Computed values

[BEEF-vdW on rev-vdW-DF2 geometries] bare Ta(110), ordered monolayer of the phosphonic acid C11H23O3P (R-PO(OH)2 → RPO3H* + ½ H2, R = undec-10-enyl), 5.21 molecules per nm², 2 per cell (remark: not checked against measurements): energy of reaction per attached molecule starting from the unfunctionalised substrate and the gas (negative if downhill) = -3.01 eV, WF of the uncoated surface = 5.01 eV